DFT results

Interstitial Ni at the P core of the Lomer edge dislocation in GaP (space group F-43m) (Burgers vector 1/2⟨110⟩, line along ⟨110⟩, glide plane (001), core structure: 5/7 ring, one defect per 15.4 Å of line) was studied in r2SCAN (remark: not checked against measurements; the crystal between the cell's cores is strongly sheared), where its transition level above the bulk valence band (0/-2, at the core) equals 0.97 eV and its transition level above the bulk valence band (+1/0, in the bulk) equals 0.22 eV. Within HSE06 on r²SCAN geometries, Al-site Mg in the core of the 30° Al-core Shockley partial in AlSb (space group No. 216) (Burgers vector 1/6⟨112⟩, line along ⟨110⟩, glide plane (111), core structure: glide set, with its core atoms paired along the line, one defect per 17.5 Å of line) (remark: not checked against measurements; includes the potential of a charged line, which depends on the cell) is found to have a transition level above the bulk valence band (+1/-1, at the core) of 0.66 eV. Zr_i at the 90° Shockley partial in Si (space group No. 227) (Burgers vector 1/6⟨112⟩, line along ⟨110⟩, glide plane (111), core structure: glide set, with the single-period reconstruction, one defect per 15.4 Å of line) was studied in r2SCAN (remark: not checked against measurements), where its transition level above the bulk valence band (+2/+1, at the core) equals 0.13 eV, its transition level above the bulk valence band (+1/0, at the core) equals 0.36 eV, its transition level above the bulk valence band (+1/0, in the bulk) equals 0.64 eV and its transition level above the bulk valence band (0/-1, in the bulk) equals 0.70 eV. Within r2SCAN, Si_As at the Al core of the 30° Shockley partial dislocation in AlAs (space group No. 216) (Burgers vector 1/6⟨112⟩, line along ⟨110⟩, glide plane (111), core structure: glide set, with its core atoms paired along the line, one defect per 16.1 Å of line) (remark: not checked against measurements; includes the potential of a charged line, which depends on the cell) is found to have a transition level above the bulk valence band (+1/-1, at the core) of 1.03 eV.